Formula & Space group & Functional & Poisson's ratio (Hill) & Polycrystalline longitudinal elastic wave velocity v$_l$ [km s⁻¹] & Speed of sound (shear waves, polycrystal) [km s⁻¹] & θ$_D$^el [K] \\
\hline
BaCa$_3$O$_4$ & Pm-3m & WC & 0.247 & 6.548 & 3.795 & 498.2 \\
Hf$_6$WSi & Pm-3 & HSE06 & 0.430 & 3.272 & 1.150 & 142.6 \\